DFT results

| Formula | System | Theory | Remark | Result |
|---|---|---|---|---|
| gas-phase reaction PdBr2 → PdBr + Br | - | a collision-limit estimate on CCSD(T)//PBE0-D3(BJ) | not checked against measurements; a ground state's spin is unsure | upper bound on log10(k∞/s⁻¹) at 200 °C -5.2; upper bound on log10(k∞/s⁻¹) at 300 °C -1.5; upper bound on log10(k∞/s⁻¹) at 400 °C 1.0 |
| pristine TiN(100) | reaction benzaldehyde → C7H6O* (in which its C bonds to the surface's N), in-plane cell area 1.16 nm² | rev-vdW-DF2//r2SCAN+rVV10 | r2SCAN+rVV10 missed its lab check on barriers | activation barrier from the adsorbed state 0.94 eV; transition-state level, with the zero of energy at the separated reactants -0.94 eV |
| Cu_i in amorphous SrTiO3 | E_F = E_g/2 above the VBM | PBEsol on r2SCAN geometries | not checked against measurements; a learned potential made the glass | stable charge state q 1 e |
| oxidation of the Si–Ge bond in SiGe (modeled as a Si(GeH3)(OH)2-GeH3 cluster) by H2O2 together with F⁻ in aqueous solution | nonconcerted oxidation, 3 additional explicit H₂O, 1 M preformed etchant complex | ωB97M-V/SMD//B3LYP-D4 | this method missed its lab check; the vibrations don't confirm a saddle | Gibbs free energy of TS2 (Si–Ge bond cleavage) relative to the separated reactants at 25 °C 20.3 kJ/mol |
| an isolated pair of neutral Si and Sn atoms | lowest electronic state found, relative to the separate atoms | scalar-relativistic CCSD(T) | not checked against measurements | interatomic potential at 0.7 Å 473.4 eV; interatomic potential at 0.8 Å 287.3 eV; interatomic potential at 0.9 Å 175.6 eV; interatomic potential at 1 Å 110.1 eV; interatomic potential at 1.1 Å 70.97 eV; interatomic potential at 1.2 Å 46.65 eV |
| amorphous SiO2 with 4.1 OH per nm² | tricarbonyl(2,3-dimethylbutadiene)ruthenium adsorbed on a full inhibitor layer of bis(dimethylamino)dimethylsilane (bound by SiMe2(NMe2)2 + H* → SiC4H12N* + C2H7N; 2.1 per nm²), 1.45 nm² cell | ωB97M-V//r2SCAN+rVV10 | not checked against measurements; one patch of a glass that a learned potential made; the slab has a lower form | adsorption energy of the intact molecule, negative when bound -0.81 eV |
| polar orthorhombic (Pca21) Hf0.5Zr0.5O2 with In on 12.5% of the cation sites and Ta on 12.5% of the cation sites | stress-free, one quasi-random Hf12Zr12In4Ta4O64 cell | r2SCAN | not checked against measurements | average high-frequency dielectric constant ε_∞ 4.92 |
| gaseous RhMeF2⁻ | doublet, anion of: difluoro(methyl)rhodium | ωB97X-D3(BJ) | - | ZPE 1.053 eV; min. harmonic vib. freq. 40 cm-1; highest normal-mode frequency (harmonic) 3106 cm-1 |
| Al on W's site in free-standing monolayer 2H-WSe2 | - | r2SCAN+rVV10 | - | q at E_F = E_VBM + E_g/2 0.00 e |
| splitting of chemisorbed SiHI into adsorbed SiI and a hydrogen adatom on Si-terminated WSi2(112) with the tetragonal structure | - | optB88-vdW//rev-vdW-DF2 | not checked against measurements | reaction energy E_rxn, non-interacting separate adsorbates -0.19 eV |
| monolayer WS2 on a polar monolayer of CuGaP2Se6 | 2×2 on 1×1 cells, the polar layer strained to fit, the polar layer's dipole away from WS2, which lies on its side without the Cu | optB86b-vdW | not checked against measurements | interlayer binding energy 20.03 meV Å⁻²; d_int (distance between the layers' facing atomic planes) 3.360 Å; electrostatic potential step ΔV (upper minus lower vacuum) -0.346 V |
| amorphous InGaZnO4 of low density (4.75 g/cm³) | O atom (bonded to 1 In, 1 Ga and 1 Zn; to 3 In and 1 Zn without the defect; 3.37 Å from the defect) at interstitial H (charge -1; as a hydroxyl; nearest metals Zn at 2.3 Å, In at 2.6 Å, In at 2.7 Å, In at 2.8 Å and Ga at 2.9 Å) | LAK on r2SCAN geometries | such values missed their lab check; a learned potential made the glass; metals trap two of the electrons, and in HSE06 such forms are almost never as stable as charge +1; includes a lasting rearrangement of the glass | nuclear quadrupole coupling constant C_Q of ¹⁷O -4.88 MHz |